Crystal; Space group; Case; Method; Result
MgZnO2; Pmc21; Au on Mg's site, an ordered alloy; DD-RSH-CAM; "Au–O nearest-neighbour bond length for charge +3 1.94 Å; off-center displacement of Au (charge state +3) 1.19 Å; Au–O nearest-neighbour bond length for charge +2 1.97 Å; off-center displacement of Au (charge state +2) 0.46 Å; Au–O nearest-neighbour bond length for charge +1 2.06 Å; off-center displacement of Au (charge state +1) 0.27 Å"
HfZrO4 (hafnium zirconate); P-1; Au in an interstitial position (Au_i), atomically ordered alloy; hybrid DFT (HSE06); "Au–O nearest-neighbour bond length for charge +3 1.96 Å; Au–O nearest-neighbour bond length for charge +1 2.05 Å; Au–O nearest-neighbour bond length for charge -1 2.20 Å"